Q: What does MACE-MPA-0 (machine-learned potential) give for TaBAsO (P4/nmm) (remark: doubtful: it relaxed to a cell whose proportions differ from the given one's by over 8%)?
A: The mean atomic volume is 13.3 Å³ per atom.

Task: estimate the r2SCAN+D3(BJ) result for C₂H₁₂Ga₂N₂ (P2₁/c) (at 4 gigapascals) (remark: doubtful).
Answer: hole eff. mass (directional harmonic avg.) 1.768 m₀

Q: What does PET-OMat-S (machine-learned potential) give for InGa6As4Sb3 (Cm)?
A: The formation energy is -0.21 eV atom⁻¹.

Q: What does r²SCAN give for Cr4Al3 (I4/mmm) (+1.6% biaxial strain in the (001) plane, other dimensions held) (remark: doubtful)?
A: The average distance from each atom to its closest neighbor is 2.538 angstrom, the shortest Al–neighbor distance in the first coordination shell is 2.635 angstrom and the longest center-to-vertex distance in the Al coordination polyhedron is 3.397 angstrom.

Q: What does PBEsol give for AgPtB (P3̄m1) (under uniaxial strain of -3% in the [112̄0] direction, other dimensions fixed) (remark: doubtful: the cells may differ in a second way, such as a distortion that only some of them made, so their differences needn't come from the stated change)?
A: The mean density of states in a window of roughly ±0.4 eV centred on EF is 0.367 states/eV per atom.

Task: estimate the PBEsol result for arsenopyrite-type iridium dinitride (-1.5% isotropic strain within the (100) plane).
Answer: hole eff. mass (directional harmonic avg.) 0.424 m₀ and average in-plane normal stress (+ tensile, − compressive) -15.43 GPa

Q: What does SCAN give for Sc₂S₂Se (R3̄m)?
A: The hole eff. mass (directional harmonic avg.) is 0.941 m₀.

Q: What does r²SCAN give for Ti5NbNi6 (Immm)?
A: The Debye temperature derived from elastic moduli is 340.8 K.

Task: estimate the HSE06 result for SrCaF₄ (P4/mmm) ((001) in-plane biaxial strain of -3%, no out-of-plane cell relaxation).
Answer: CBM effective mass 0.58 m₀

Task: estimate the HSE06 result for carbon diselenide (P4₂/mnm) (remark: doubtful).
Answer: hole eff. mass (directional harmonic avg.) 0.972 m₀

Q: What does r²SCAN give for SrRu₂O₆ (P3̄1m) (+0.75% isotropic strain within the (112̄0) plane)?
A: The elastic strain energy is 0.449 meV atom⁻¹ and the average in-plane normal stress (+ tensile, − compressive) is 0.896 GPa.

Task: estimate the rVV10 result for C₂I₄O₂Pt₂ (C2/c) (remark: doubtful).
Answer: CBM effective mass 1.39 m₀

Q: What does PBEsol give for FeRhAl₂ (P4/mmm) (using the FeCoAl₂ cell parameters)?
A: The elastic stiffness c12 is 199.2 GPa, the elastic stiffness c13 is 192.5 GPa, the elastic stiffness c33 is 463.9 GPa, the elastic stiffness c44 is 171.8 GPa, the highest spin moment of any atom is 0.316 Bohr magnetons and the Poisson's ratio νH in the Hill approximation is 0.270.

Q: What does HSE06 give for Nb₃Ru₆Ti₂Al (Immm) (remark: doubtful: the average over energy may be far from the value at the Fermi level itself, and can even change the other way)?
A: The mean density of states in a window of roughly ±0.4 eV centred on EF is 0.454 states/eV per atom.

Task: estimate the PET-OMat-S (machine-learned potential) result for ZrLiGe (I4/mmm).
Answer: mean atomic volume 18.0 Å³ per atom

Q: What does HSE06 give for Mg6Cd2Zn4Te3S9 (Pm)?
A: The calculated minimum vertical band gap is 1.443 eV and the median energy of optical transitions is 6.730 eV.

Task: estimate the SevenNet-l3i5 (machine-learned potential) result for MgInSnAs (P4mm).
Answer: lowest optical phonon frequency at Γ (imaginary shown as negative) 23.44 1/cm

Task: estimate the r²SCAN result for LaCoZn₃ (Pm3̄m) (at 5 gigapascals).
Answer: unit-cell edge length a 4.504 angstrom, mass density 7.160 g/cc, average distance from each atom to its closest neighbor 2.439 angstrom, shortest Zn–neighbor distance in the first coordination shell 2.252 angstrom, longest center-to-vertex distance in the Zn coordination polyhedron 2.252 angstrom and relative change in volume ΔV/V0 -5.408 %

Task: estimate the rev-vdW-DF2 result for Ga₂S₂Se (R3̄m).
Answer: mean density of states in a window of roughly ±0.2 eV centred on EF 0.200 states/eV per atom

Q: What does PBE0@PBE give for GaAl₂PAs₂ (Imm2) (-2% isotropic strain within the (100) plane)?
A: The calculated minimum vertical band gap is 3.037 eV.

Task: estimate the GW (G₀W₀@r2SCAN) result for Cd₂Mg₃S₃Se₂ (Imm2).
Answer: calculated minimum vertical band gap 3.211 eV

Q: What does r²SCAN give for Cr₅Se₄ (I4/m) (remark: doubtful: a missing or small moment may come from starting with too little spin, or none)?
A: The mass density is 6.609 g/cc, the average distance from each atom to its closest neighbor is 2.445 angstrom, the unit-cell edge length a is 8.917 angstrom, the cell parameter along the c axis is 3.640 angstrom and the mean first-shell distance ⟨R⟩ for the Cr site is 2.475 angstrom.

Task: estimate the HSE06 result for AuSbTe (C2/c).
Answer: formation energy -0.14 eV atom⁻¹

Task: estimate the r2SCAN-L result for SrNi₃O₄ (Cmmm) (using the SrCu₃O₄ cell parameters).
Answer: mean density of states in a window of roughly ±0.2 eV centred on EF 0.495 states/eV per atom, near-EF spin polarization -92.21 % and highest spin moment of any atom 1.095 Bohr magnetons